Calculated properties

We ran HSE06 ΔSCF on r2SCAN+rVV10 geometries on a C atom (bonded to O and Co, and to O of the surface) of intact adsorbed dicobalt hexacarbonyl tert-butylacetylene on ZrO$_2$($\bar{1}$11) (monoclinic, clean surface) (areal coverage of 0.75 per square nanometer) (remark: not checked against measurements; at best metastable, as a reacted form is lower; less sure, as electrons probably drifted into a level that the hole pulls down) and found that its core-level C 1s binding-energy shift (relative to C bonded to O and Co in gaseous CCTBA, a mean over 6 such atoms) is -1.23 eV.
When the complex formed by Ge substituting for Al and Y substituting for Al in alpha-aluminum oxide [R$\bar{3}$c, No. 167] (charge 0, spin 1/2, about C3 symmetry, nucleus: O with 4 Al at 1.83 to 1.99 Å, 4.19 Å from the atom with the most spin, mean of 3 alike) is calculated with HSE06 (remark: this charge is never the stable one), the ¹⁷O HFC principal value A$_{ii}$ (lowest in magnitude) is -4.61 MHz, the ¹⁷O HFC principal value A$_{ii}$ (second largest in magnitude) is -4.67 MHz, the oxygen-17 hyperfine interaction tensor eigenvalue farthest from zero is -6.89 MHz and the core correction A$_{1c}$ to the ¹⁷O Fermi-contact hyperfine coupling is 0.43 MHz.
We ran r2SCAN+rVV10 on an N atom (bonded to 3 Si, and to Ta of the surface) of intact adsorbed trisilylamine on clean cubic TaN(100) in a distorted geometry (areal coverage of 0.65 per square nanometer) (remark: the thin slab distorts; the surface is metastable, as it has a lower form; at best metastable, as a reacted form is lower; a bond of the surface opens) and found that its N-Si bond length (min) is 1.77 angstrom, its d$_{max}$(N–Si) is 1.90 angstrom, its length of the N-Ta bond to the substrate is 2.31 angstrom and its height along the surface normal, measured from the adsorbate-free slab's topmost heavy atom is 1.6 angstrom.
We ran RPBE on r2SCAN+rVV10 geometries on a shorted capacitor of wurtzite AlN (0001) between Ti-ended TiN(111) electrodes (8 cation planes thick, rock-salt TiN strained to fit the film, abrupt single-domain model, with 1 N added for each outermost cation at its top interface, polarized away from the top interface) (remark: not checked against measurements; an electrode reconstructed; sensitive to spin in the reference capacitor) and found that its change in conduction band offset at the top electrode relative to the stoichiometric interface is 1.56 eV.
We ran HSE06-D3//r2SCAN+rVV10 on W(CO)$_6$ on a GaN(0001) slab with OH on three out of four top Ga atoms and H$_2$O on the others (coverage 0.95 × 10¹⁴ cm⁻², molecular state) (remark: not checked against measurements; the slab has an unscreened polarization field; the surface is metastable, as it has a lower form) and found that its binding energy to the surface (negative if bound) is -0.46 eV.
We ran harmonic transition-state theory on rev-vdW-DF2 on Ir(acac)3(ads) → Ir(CH$_3$C(O)CC(CH$_3$)O)(acac)2(ads) + H(ads) on B-precovered Ir(211) (2.2 B/nm²) (1.82 nm² cell, acac: acetylacetonate) (remark: this method missed its lab check on clean surfaces' barriers; may be too fast, as any rise to the separated fragments isn't counted) and found that its log10(k$_f$/s⁻¹) at 200 °C is 3.7, its log10(k$_f$/s⁻¹) at 300 °C is 5.4, its log10(k$_f$/s⁻¹) at 400 °C is 6.6 and its log10 γ at 300 °C, γ = reaction probability per gas-surface collision is 0.0.
When single Zr atom on free-standing monolayer 1H-MoSe$_2$ with a V_MoSe6 vacancy complex (one Mo and its six Se neighbours missing) is calculated with RPBE on r2SCAN+rVV10 geometries (remark: the same calculation in r2SCAN+rVV10 missed its lab check; includes a lasting relaxation of the sheet; the empty opening is metastable), the −ΔE$_{ads}$ at the most stable site, relative to the free atom is 8.54 eV, the E$_{TS}$ − E$_{free}$ atom for penetration through the sheet is -8.33 eV, the most favourable site energy, adatom on the perfect sheet taken as zero is -6.66 eV and the E$_{TS}$ for penetration vs. adatom on the pristine sheet is -6.45 eV.
When the product complex of the gas-phase reaction Hf(N(CH3)2)3Cp + HOSiH2OSiH2OH → Hf(OSiH2OSiH2OH)(N(CH3)2)2Cp + HN(CH3)2 (singlet; path: direct proton transfer from the second OH; second reactant: a molecular model of a pair of neighbouring silanols; surface modeled: silica) is calculated with ωB97X-D3(BJ), the Hf-N internuclear distance for the bond broken in going from reactants to products is 2.48 angstrom, the bond order (Mayer) of the Hf–N bond broken on going from reactants to products is 0.31, the H-O distance (shorter bond that the reaction breaks) is 2.97 Å, the H-O Mayer bond order (shorter bond that the reaction breaks) is 0.00, the H-O distance (longer bond that the reaction breaks) is 5.24 Å and the H-O Mayer bond order (longer bond that the reaction breaks) is 0.00.
We ran HSE06 ΔSCF on an O atom (bonded to 2 Si at 1.62 Å with an angle of 128°; 3.1 Å from the defect's centre; 2.1 Å into the amorphous SiO2 from the interface) at an N dangling bond (backed by two Si) with O in place of the N (charge 0; 0.1 Å into the amorphous SiO2 from the interface) in a stack of nitrided SiO$_2$ on (110) silicon (remark: atoms' shifts narrowly missed their lab check; one small model of the interface) and found that its O 1s BE shift (reference: mean peak position inside the amorphous SiO$_2$, defect absent) is -0.31 eV.
We ran r2SCAN on an ordered alloy with Ir substituting for 1 of 16 W atoms in tungsten [Im$\bar{3}$m, No. 229] (charge-neutral W$_{15}$Ir cell with Pm-3m symmetry, uniaxial tensile loading along [100], all other stress components relaxed to zero) and found that its transverse strain along [010] at 15% tensile strain is -4.9 %.
When the complex formed by H in an interstitial position and the O self-interstitial in monoclinic hafnia [P2$_1$/c, No. 14] (M$_{tot}$ = 1 μ_B at q = -2, M$_{tot}$ = 0 μ_B at q = -3, metastable state at q = -2) is calculated with DD-r2SCAN (remark: one charge is never the lowest (negative U); the pair isn't bound at some charges; such barriers missed their lab check, and real ones can be far lower), the height of the crossing point above the initial-state minimum in the configuration coordinate diagram, electron capture at q = -2 is 0.16 eV and the non-radiative electron-capture barrier by Marcus theory, starting from charge state -2 is 0.26 eV.
We ran HISS on a Si dangling bond (backed by two Si and one Ge, a model of the Pb1 centre) near the interface of SiO$_2$ on strained Si$_{0.5}$Ge$_{0.5}$(001), lattice-matched in-plane to Si (1.0 Å into the Si0.5Ge0.5 from interface 1, total charge 0, reaction: Si-H → H in one of that atom's back bonds) (remark: one path at one site in one model; the same calculation in HSE06 missed its lab check) and found that its forward barrier height is 2.09 eV.
We ran BEEF-vdW on rev-vdW-DF2 geometries on an ordered monolayer of the phosphonic acid C12H27O3P (R-PO(OH)2 → RPO3H* + H*, R = dodecyl, H* on a surface anion) on bare tetragonal SrTiO3(001), SrO-ended (3.3 molecules per nm², 1 per cell) (remark: this kind of calculation missed its lab check; such changes were mostly too negative; protons moved, so the layer isn't quite the equation's product; includes a rearrangement of the surface) and found that its change in work function after coating, taken as the vacuum-level step with band bending neglected is 1.69 eV.
When cyclo[CH2CHCHCH2CHCHCHCH] adsorbed on Al/Cu-terminated θ-CuAl2(101) is calculated with rev-vdW-DF2 (remark: this method missed its lab check; the surface itself rearranges), the ΔE$_{ads}$ (negative for stable adsorption) is -1.12 eV and the formation energy referenced to gas-phase CH$_4$ and H$_2$ is 8.33 eV.
We ran r2SCAN on an O atom (bonded to 1 In and 3 Ga; 2.56 Å from the defect) at an O vacancy holding one H (charge -1; as H on metal; the missing O was bonded to 1 In and 2 Ga; nearest metals Ga at 1.6 Å, Ga at 1.6 Å, In at 2.3 Å, In at 3.4 Å and Ga at 3.6 Å) in a-InGaO (In:Ga = 1:1) (remark: not checked against measurements; a learned potential made the glass; metals trap two of the electrons, and in HSE06 such forms are almost never as stable as charge +1; without the cell's charged background, about 0.2 eV higher per unit of positive charge; with the core hole its sign may differ) and found that its initial-state oxygen 1s core-electron binding energy minus its mean value in the film without defects is 0.20 eV and its initial-state O 1s core-level shift (CLS) from the same atom's binding energy in the pristine structure is -0.07 eV.
When an O atom (bonded to 3 Ga; 3.25 Å from the defect) at interstitial H (charge -1; as a hydroxyl; nearest metals Ga at 2.5 Å, Ga at 2.8 Å, Ga at 2.8 Å, Ga at 2.8 Å and Zn at 3.2 Å) in a-GaZnO (Ga:Zn = 5:1) is calculated with LAK on r2SCAN geometries (remark: such values missed their lab check; a learned potential made the glass; metals trap two of the electrons), the ¹⁷O C_Q is 5.74 MHz.